DFT results

Compound  Space group  Case  experimental value  Functional  Remark  Result
Ti4MoGeSi2  #44  -1.2% biaxial strain in the (001) plane  -  LDA  -  DOS near EF (about ±0.2 eV) 0.656 states/eV per atom
Ta2TiMoSi4  #25  +1% uniaxial strain along [010]  -  TM  -  DOS near EF (about ±0.2 eV) 0.425 states/eV per atom
HfFeAl5  #123  -  -  PBEsol  -  DOS near EF (about ±0.2 eV) 0.391 states/eV per atom
MnIrZn4  Immm  -  -  LDA  not the ground state  DOS near EF (about ±0.2 eV) 0.596 states/eV per atom; spin polarization P close to the Fermi level -48.81 %; largest local spin magnetic moment μ_spin 3.272 μB
Rh5Cu3  #65  -  -  WC  -  DOS near EF (about ±0.2 eV) 1.360 states/eV per atom
Sc2AuGa3  #156  +1.8% shear strain between [0001] and [11-20]  -  WC  -  DOS near EF (about ±0.2 eV) 0.261 states/eV per atom
Cr2Ru  #227  at 4.5 GPa  -  MN12-SX  -  DOS near EF (about ±0.2 eV) 0.652 states/eV per atom
Pt3Ni3GeSi2  #119  at 4 GPa  -  PBEsol  -  DOS near EF (about ±0.2 eV) 0.318 states/eV per atom
HfZr4N5  I4/mmm  +0.75% biaxial strain in the (110) plane  -  LDA (VWN)  -  DOS near EF (about ±0.2 eV) 0.332 states/eV per atom
YCuSi  P4/nmm  at 3 GPa  -  r2SCAN  -  DOS near EF (about ±0.2 eV) 0.329 states/eV per atom
scandium disilicide  #63  +3% shear strain between [010] and [100]  -  PBEsol  -  DOS near EF (about ±0.2 eV) 0.371 states/eV per atom; strain energy Es 3.893 meV per atom; shear stress 2.540 GPa
Zr2Sn  #194  -  -  AM05  -  DOS near EF (about ±0.2 eV) 0.446 states/eV per atom
Ti2CoVSi2  #160  -  -  WC  -  DOS near EF (about ±0.2 eV) 0.575 states/eV per atom; spin polarization P close to the Fermi level -2.25 %; largest local spin magnetic moment μ_spin 1.132 μB
Cd4Pd2GaAl  #187  on the lattice of Mg4Pd2GaAl  -  r2SCAN  -  DOS near EF (about ±0.2 eV) 0.214 states/eV per atom
IrCo2Ni2Al5  #160  -  -  HSE06  -  DOS near EF (about ±0.2 eV) 0.192 states/eV per atom; spin polarization P close to the Fermi level 47.46 %; largest local spin magnetic moment μ_spin 1.451 μB
Ba2Au6SiGe  P4mm  at 4 GPa  -  mBEEF  doubtful: the k-mesh, or the interpolation on it, may be too coarse  DOS near EF (about ±0.2 eV) 0.424 states/eV per atom
Ta2HfS2Se4  P3m1  at 2 GPa  -  r2SCAN+D3(BJ)  -  DOS near EF (about ±0.2 eV) 0.542 states/eV per atom
lanthanum manganese oxide  #148  -  LaMnO3 (perovskite, Pnma): ordered moment 3.9 μB (for Mn)  PBEsol  not the ground state  DOS near EF (about ±0.2 eV) 0.403 states/eV per atom; spin polarization P close to the Fermi level 82.17 %; largest local spin magnetic moment μ_spin 3.938 μB
Ti4PdCu  I422  -  -  AM05  -  DOS near EF (about ±0.2 eV) 1.456 states/eV per atom
Ca2PdAu3Ga2  #156  -  -  HSE06  -  DOS near EF (about ±0.2 eV) 0.402 states/eV per atom
UHg2  #191  -  -  PBEsol  -  DOS near EF (about ±0.2 eV) 1.450 states/eV per atom; average Fermi velocity 1.920 10⁵ m/s; spin polarization P close to the Fermi level 64.07 %; largest local spin magnetic moment μ_spin 2.573 μB
ZrMoNi2Ge4  #99  -  -  BEEF-vdW  -  DOS near EF (about ±0.2 eV) 0.673 states/eV per atom; spin polarization P close to the Fermi level -14.44 %; largest local spin magnetic moment μ_spin 0.149 μB
Ir3CuAl6  #156  -  -  v2-sregTM  -  DOS near EF (about ±0.2 eV) 0.402 states/eV per atom
Nb3TaC3  #160  -  -  r2SCAN  -  DOS near EF (about ±0.2 eV) 0.358 states/eV per atom
TiNiCu  Cmcm  on the lattice of TiRhCu  -  PBEsol  -  DOS near EF (about ±0.2 eV) 0.900 states/eV per atom
LaPt2Pb2  #129  -  -  WC  -  DOS near EF (about ±0.2 eV) 0.606 states/eV per atom
TaHf2Se6  C2/m  -  -  MVS  -  DOS near EF (about ±0.2 eV) 0.308 states/eV per atom
Nb2SSeTe2  #156  -  -  r2SCAN+D3(BJ)  -  DOS near EF (about ±0.2 eV) 0.907 states/eV per atom; C11 133.5 GPa; C12 38.49 GPa; C13 16.36 GPa; C33 45.74 GPa; C44 -11.00 GPa
Al2W3Ni  #5  at 8 GPa  -  WC  -  DOS near EF (about ±0.2 eV) 0.732 states/eV per atom
Ru2Ir3Ag3  #25  on the lattice of Ru2Co3Ag3  -  HSE12  -  DOS near EF (about ±0.2 eV) 0.720 states/eV per atom
Sr2Cr2O5  #47  spins alternating (001) planes  -  PBEsol+U+SOC  doubtful  DOS near EF (about ±0.2 eV) 0.243 states/eV per atom; largest local spin magnetic moment μ_spin 3.172 μB
Fe2Pt7  #162  -  -  BEEF-vdW  -  DOS near EF (about ±0.2 eV) 0.883 states/eV per atom; spin polarization P close to the Fermi level -27.78 %; largest local spin magnetic moment μ_spin 3.102 μB